According to r²SCAN, Al on Si's site near the interface of Si3N4 on the polar faces of Al0.25Ga0.75N (2.6 Å into the amorphous Si3N4 from interface 1, the metal face, (0001), of Al0.25Ga0.75N against Si3N4, at a site bonded to 4 N) (remark: one site in one model; shallow levels aren't counted; the defect moves or rebonds away from this site; a charge that is stable in HSE06 wasn't tried in r2SCAN) has an energetically favoured charge state with EF at the top of the Al0.25Ga0.75N valence band of 0.00 e and a favored charge state under n-type-limit conditions, EF = EC of Al0.25Ga0.75N of -1 e.